monoclinic F6 Li1 Na2 Ti1 (P2$_1$/c, monoclinic) was studied in r2SCAN+U, where its E$_{form}$ equals -3.34 eV atom⁻¹.